DFT results

With r2SCAN, we obtain for Sr$_3$Ru$_8$O$_{18}$ in No. 12 a largest atomic moment of 1.42 μB, a magnetisation of 0.24 T, a size of the spin polarisation at Fermi level of 95 % and a lead of parallel spins over the best other order of -11 meV per magnetic atom.